DFT results

Formula; Space group; System; Functional; Result
D022 vanadium trialuminide; -; -1% (110) biaxial strain; HSEsol; density of states within about 0.2 eV of the Fermi level 0.113 states/eV per atom
Na2 O4 Pb1 Sn1; P-6m2, #187; -; r2SCAN; density of states within about 0.2 eV of the Fermi level 0.088 states/eV per atom
HfCu2; I4/mmm; on the lattice of HfAu2; LDA; "density of states within about 0.2 eV of the Fermi level 0.615 states/eV per atom; mean Fermi velocity 2.731 10⁵ m/s"
Co3 Fe1 Si2; C2/m, #12; under an applied pressure of 10 GPa; PBEsol+SOC; "density of states within about 0.2 eV of the Fermi level 0.846 states/eV per atom; largest spin moment on one atom 2.235 μB; largest orbital moment on one atom, in size 0.066 μB"